Computed values

[rev-vdW-DF2//r²SCAN+rVV10] I adsorbed on clean Rh(111), coverage 4.0 nm⁻², reaction 1/2 I2(g) → I(surface), A = 0.75 nm² per surface cell (remark: r2SCAN+rVV10 missed its lab check; r2SCAN+rVV10's magnetism here may be an artefact): average reaction energy from zero to this coverage = -2.20 eV, incremental reaction energy, averaged from 1.3 per nm² up to this coverage = -2.17 eV
[r²SCAN+rVV10] initially bare W(110), after adsorbing 4.7 Br per nm², reaction Br(g) → Br(surface), 0.85 nm² cell (remark: this method missed its lab check): average reaction energy from zero to this coverage = -4.05 eV
[r²SCAN+rVV10] initially clean GaAs(110) after adsorption of 4.4 Br atoms per nm², reaction HBr(g) → Br(surface) + 1/2 H2(g), A = 1.35 nm² per surface cell (remark: this method missed its lab check on metals; a rebuilt layer, which a real surface needn't reach): average reaction energy from zero to this coverage = -1.16 eV
[RPBE//r²SCAN+rVV10] initially bare β-Si3N4(10-10), after adsorbing 9.1 H per nm², reaction 1/2 H2(g) → H(surface), 1.32 nm² cell (remark: not checked against measurements; a rebuilt layer, which a real surface needn't reach): average reaction energy from zero to this coverage = -1.39 eV, incremental reaction energy, averaged from 6.0 per nm² up to this coverage = -1.25 eV
[r²SCAN+rVV10] initially bare Ir(100), after adsorbing 3.4 F per nm², reaction HF(g) → F(surface) + 1/2 H2(g), 1.18 nm² cell (remark: this method missed its lab check): average reaction energy from zero to this coverage = -0.26 eV
[r²SCAN+rVV10] GaN(10-10) with OH singly capping each uppermost Ga and H singly capping each uppermost N, 4.1 OH per nm² of which are substituted by Br, reaction OH(surface) + 1/2 Br2(g) → Br(surface) + 1/2 O2(g) + 1/2 H2(g), A = 0.99 nm² per surface cell (remark: not checked against measurements): average reaction energy from zero to this coverage = 1.41 eV
[r²SCAN+rVV10] Si(111) slab with F surface coverage of 5.2 atoms per square nanometre, built from the bare (2×2) surface with adatoms and rest atoms, reaction HF(g) → F(surface) + 1/2 H2(g), A = 1.53 nm² per surface cell (remark: this method missed its lab check on metals; a rebuilt layer, which a real surface needn't reach): average reaction energy from zero to this coverage = -1.97 eV
[r²SCAN+rVV10] Ge(111), each top Ge atom capped by one H, after adsorption of 1.6 HCl nm⁻², reaction HCl(g) → HCl(surface, split or whole), A = 1.25 nm² per surface cell (remark: this method missed its lab check on metals; a rebuilt layer, which a real surface needn't reach): average reaction energy from zero to this coverage = -0.12 eV, incremental reaction energy, averaged from 0.8 per nm² up to this coverage = -0.26 eV
[RPBE//r²SCAN+rVV10] F adsorbed on clean Ag(111), coverage 10.4 nm⁻², reaction 1/2 F2(g) → F(surface), A = 0.86 nm² per surface cell (remark: r2SCAN+rVV10 missed its lab check; a rebuilt layer, which a real surface needn't reach): average reaction energy from zero to this coverage = -1.99 eV, incremental reaction energy, averaged from 7.0 per nm² up to this coverage = -1.84 eV
[r²SCAN+rVV10] fluorinated anatase TiO2(101), with 5.2 terminal F and 5.2 bridging F per nm², after adsorbing 3.4 HF per nm², reaction HF(g) → HF(surface, split or whole), A = 1.16 nm² per surface cell (remark: not checked against measurements; a rebuilt layer, which a real surface needn't reach): average reaction energy from zero to this coverage = -0.81 eV, incremental reaction energy, averaged from 1.7 per nm² up to this coverage = -1.02 eV
[HSE06//r²SCAN+rVV10] Cl/diamond(100), coverage 7.9 Cl nm⁻², adsorbed on the clean 2×1 reconstruction with symmetric dimers, reaction HCl(g) → Cl(surface) + 1/2 H2(g), A = 1.01 nm² per surface cell (remark: r2SCAN+rVV10 missed its lab check on metals; r2SCAN+rVV10's magnetism here may be an artefact): average reaction energy from zero to this coverage = -0.95 eV
[r²SCAN+rVV10] 4H-SiC(11-20) with 18.6 Cl per nm² adsorbed onto the initially bare surface, reaction HCl(g) → Cl(surface) + 1/2 H2(g), A = 1.07 nm² per surface cell (remark: this method missed its lab check on metals; a rebuilt layer, which a real surface needn't reach): average reaction energy from zero to this coverage = -0.62 eV
[rev-vdW-DF2//r²SCAN+rVV10] N adsorbed on clean Mo(211), coverage 12.4 nm⁻², reaction N(g) → N(surface), A = 0.97 nm² per surface cell (remark: r2SCAN+rVV10 missed its lab check; a rebuilt layer, which a real surface needn't reach; r2SCAN+rVV10's magnetism here may be an artefact): average reaction energy from zero to this coverage = -6.66 eV
[RPBE//r²SCAN+rVV10] hydroxylated m-ZrO2(001) (7.5 bridging OH nm⁻²) after exchange of 1.9 OH nm⁻² for Cl, reaction OH(surface) + HCl(g) → Cl(surface) + H2O(g), A = 1.07 nm² per surface cell (remark: not checked against measurements): average reaction energy from zero to this coverage = 0.05 eV, incremental reaction energy, averaged from 0.9 per nm² up to this coverage = 0.06 eV
[rev-vdW-DF2//r²SCAN+rVV10] Cl adsorbed on clean Pd(100), coverage 6.6 nm⁻², reaction 1/2 Cl2(g) → Cl(surface), A = 1.21 nm² per surface cell (remark: r2SCAN+rVV10 missed its lab check; its electronic state is in doubt; r2SCAN+rVV10's magnetism here may be an artefact): average reaction energy from zero to this coverage = -1.75 eV, incremental reaction energy, averaged from 3.3 per nm² up to this coverage = -1.45 eV
[r²SCAN+rVV10] reconstructed hydroxylated tetragonal SrTiO3(001), SrO-terminated, with OH bridging two Sr and lattice OH, after replacing 1.7 OH per nm² by F, reaction OH(surface) + 1/2 F2(g) → F(surface) + 1/2 O2(g) + 1/2 H2(g), A = 1.21 nm² per surface cell (remark: not checked against measurements): average reaction energy from zero to this coverage = -1.13 eV